Experimentally, CuCl (F-43m) has a formation enthalpy of -137.2 kJ/mol, or -0.711 eV/atom (nantokite, 298 K). When zinc-blende copper(I) chloride is calculated with rev-vdW-DF2 (remark: not checked against measurements; has imaginary modes), the formation energy is -0.50 eV atom⁻¹.
When a free pair of neutral calcium and iodine atoms (lowest-energy state found, zero impact parameter, as a function of c.m. collision energy) is calculated with scalar-relativistic LDA (remark: not checked against measurements), the distance of closest approach at 1 eV is 2.033 Å, the distance of closest approach at 3 eV is 1.945 Å, the distance of closest approach at 10 eV is 1.753 Å, the distance of closest approach at 30 eV is 1.487 Å, the distance of closest approach at 100 eV is 1.159 Å and the distance of closest approach at 300 eV is 0.868 Å.